Simulation summary

With DFT-PBE, we obtain for simple cubic Sb (at 0.5 GPa) a single-crystal elastic constant C44 of 9.43 GPa. Calculations on Mg2TiGeO6 (R3, no. 146) with rigid-ion Morse (force field) yield a single-crystal elastic constant C44 of 59.90 GPa, a Poisson's ratio (Voigt–Reuss–Hill average) of 0.292, a polycrystalline longitudinal sound velocity of 8.190 km s⁻¹, a polycrystalline transverse sound velocity of 4.437 km s⁻¹ and a Debye temperature from elastic constants of 678.8 K. With PET-OMat-S (machine-learned potential), we obtain for CrNbC2 (P-6m2, no. 187) a single-crystal elastic constant C44 of 177.6 GPa, a Poisson's ratio (Voigt–Reuss–Hill average) of 0.231, a polycrystalline longitudinal sound velocity of 8.771 km s⁻¹, a polycrystalline transverse sound velocity of 5.186 km s⁻¹ and a Debye temperature from elastic constants of 794.3 K. Calculations on CaGa2H2 (P-3m1, no. 164) with PET-OMat-S (machine-learned potential) yield a single-crystal elastic constant C44 of 31.78 GPa, a Poisson's ratio (Voigt–Reuss–Hill average) of 0.227, a polycrystalline longitudinal sound velocity of 4.611 km s⁻¹, a polycrystalline transverse sound velocity of 2.739 km s⁻¹ and a Debye temperature from elastic constants of 370.7 K. With DFT-PBEsol, we obtain for MgSnN2 (R3m, no. 160) a single-crystal elastic constant C44 of 43.91 GPa, a Poisson's ratio (Voigt–Reuss–Hill average) of 0.303, a polycrystalline longitudinal sound velocity of 6.237 km s⁻¹, a polycrystalline transverse sound velocity of 3.316 km s⁻¹ and a Debye temperature from elastic constants of 457.0 K. With DFT-r2SCAN, we obtain for GaRu2Al (Fm-3m) (on the lattice of GaNi2Al) a single-crystal elastic constant C44 of 206.3 GPa, a Poisson's ratio (Voigt–Reuss–Hill average) of 0.308, a polycrystalline longitudinal sound velocity of 7.590 km s⁻¹, a polycrystalline transverse sound velocity of 4.001 km s⁻¹ and a Debye temperature from elastic constants of 585.0 K. Calculations on LiAu2N (P4/mmm, no. 123) with MACE-MPA-0 (machine-learned potential) yield a single-crystal elastic constant C44 of 14.73 GPa, a Poisson's ratio (Voigt–Reuss–Hill average) of 0.346, a polycrystalline longitudinal sound velocity of 3.095 km s⁻¹, a polycrystalline transverse sound velocity of 1.500 km s⁻¹ and a Debye temperature from elastic constants of 191.3 K. Calculations on Zn4Se3Te (P3m1, no. 156) with Stillinger-Weber (force field) yield a single-crystal elastic constant C44 of 24.74 GPa, a Poisson's ratio (Voigt–Reuss–Hill average) of 0.316, a polycrystalline longitudinal sound velocity of 4.704 km s⁻¹, a polycrystalline transverse sound velocity of 2.442 km s⁻¹ and a Debye temperature from elastic constants of 281.0 K. Calculations on Co5Al2Cu (P3m1, no. 156) with EAM (force field) yield a single-crystal elastic constant C44 of 31.28 GPa, a Poisson's ratio (Voigt–Reuss–Hill average) of 0.340, a polycrystalline longitudinal sound velocity of 4.662 km s⁻¹, a polycrystalline transverse sound velocity of 2.294 km s⁻¹ and a Debye temperature from elastic constants of 332.4 K. In experiments on VPt3 (phase not stated), the ordered moment is 1 μB (for V, 1.7 K, atomically ordered). Calculations on VPt3 (Pm-3m) with DFT-PBEsol yield a single-crystal elastic constant C44 of 155.0 GPa, a maximum local spin moment of 1.367 Bohr magnetons, a Poisson's ratio (Voigt–Reuss–Hill average) of 0.303, a polycrystalline longitudinal sound velocity of 4.907 km s⁻¹, a polycrystalline transverse sound velocity of 2.607 km s⁻¹ and a Debye temperature from elastic constants of 355.8 K. With PET-OMat-S+D3(BJ) (machine-learned potential), we obtain for SnSSe (P-3m1, no. 164) a single-crystal elastic constant C44 of 8.03 GPa and a Poisson's ratio (Voigt–Reuss–Hill average) of 0.251. With SevenNet-l3i5 (machine-learned potential), we obtain for ScInGa2O6 (R3) a single-crystal elastic constant C44 of 58.57 GPa, a Poisson's ratio (Voigt–Reuss–Hill average) of 0.319, a polycrystalline longitudinal sound velocity of 6.526 km s⁻¹, a polycrystalline transverse sound velocity of 3.364 km s⁻¹ and a Debye temperature from elastic constants of 500.4 K.